Calculated properties

crystal	space group	method	remark	excess enthalpy over a mechanical mixture of C2/c Na2TiO3 and C2/c Na2SnO3 [meV/atom]
Na4TiSnO6	C2	WC	doubtful: it includes the strain energy of another functional's geometry	25.69